{"formula": "amorphous SiO2/HfO2 with an oxide layer of 50% Ga and 50% Sc", "xc": "DFT-r2SCAN", "remark": "a learned potential made the glass", "threshold shift [V]": -0.052, "added thickness [Å]": 2.08, "energy per cation from its crystalline oxide [eV]": 0.263}
{"formula": "BiRu deposited on amorphous HfO2", "xc": "DFT-r2SCAN", "remark": "a learned potential made the glass; this method failed a lab check: effective work function on HfO₂", "effective work function [eV]": 4.40}
{"formula": "ZrCuSiP", "sg": "P4/nmm, No. 129", "xc": "DFT-r2SCAN", "formation energy [eV/atom]": -0.8}
{"formula": "double-layer Zr5P2Te4", "xc": "r2SCAN+rVV10", "normal stiffness [GPa/nm]": 43.6, "shear stiffness [GPa/nm]": 16.3, "gap between the layers' outermost nuclei [Å]": 3.30}
{"formula": "monoclinic Al2O3(100)/cubic BaO(100)", "xc": "r2SCAN+rVV10 with HSE06 band edges", "valence offset (film less substrate) [eV]": -1.12, "conduction offset (film less substrate) [eV]": 2.29}
{"formula": "cubic Nb3Au(110)/orthorhombic Ca2Al2O5(010) stack", "xc": "r2SCAN+rVV10 with HSE06 band edges", "remark": "this method failed a lab check: a barrier's change between two metals on one substrate", "electron barrier [eV]": 1.21, "hole barrier [eV]": 4.07}
{"formula": "CuBe2GaS4", "sg": "I-4", "xc": "DD-r2SCANH with spin-orbit coupling", "excess of the least direct gap over the band gap by DD-r2SCANH [eV]": 0.00}
{"formula": "I4/mcm Ta2B(101) on Pnma ScAlO3(110)", "xc": "r2SCAN+rVV10", "remark": "this method failed a lab check: work of separation", "work of separation [J/m²]": 2.39}
{"formula": "film of cubic GaN(100) on tetragonal AgLaOS(001)", "xc": "r2SCAN+rVV10", "work of separation [J/m²]": 2.20, "shortest distance across [Å]": 2.17, "interface dipole [eV]": 0.117}
{"formula": "film of cubic Ag(111) on orthorhombic ThS2(001), lattice match 2", "xc": "r2SCAN+rVV10", "remark": "this method failed a lab check: work of separation", "work of separation [J/m²]": 0.962}
{"formula": "film of cubic MgSe(100) on tetragonal CaMoO4(001)", "xc": "r2SCAN+rVV10", "work of separation [J/m²]": 0.914, "shortest distance across [Å]": 2.13, "interface dipole [eV]": 0.499}
{"formula": "film of trigonal ZrTe2(0001) on hexagonal K3As(0001), lattice match 2", "xc": "r2SCAN+rVV10", "remark": "this method failed a lab check: work of separation", "work of separation [J/m²]": 0.611}
{"formula": "trigonal GeO2(10-10)/tetragonal Ca3BN3(110)", "xc": "r2SCAN+rVV10 with HSE06 band edges", "valence offset (film less substrate) [eV]": -4.46}
{"formula": "vertical BiOCl/GeH heterostructure of monolayers", "xc": "r2SCAN+rVV10", "binding energy [meV/Å²]": 7.67, "spacing [Å]": 2.67, "interface dipole [eV]": -0.0310}
{"formula": "film of tetragonal FeNi(100) on tetragonal AgInSe2(110)", "xc": "r2SCAN+rVV10", "remark": "this method failed a lab check: work of separation", "work of separation [J/m²]": 2.15}
{"formula": "junction between GaAs and GaP, coherently strained to (001)-oriented AlAs0.8125P0.1875", "xc": "HSE06+SOC", "electron barrier from the first layer into the second [eV]": 0.0124, "hole barrier from the first layer into the second [eV]": 0.332, "computed first layer's gap [eV]": 1.32, "computed second layer's gap [eV]": 1.67}